DFT results

Q: What does PBE give for WHg3 [I4/mmm]?
A: The average DOS within approximately ±0.2 eV of the Fermi level is 0.810 states/eV per atom and the mean Fermi velocity ⟨vF⟩ is 3.048 10⁵ m/s.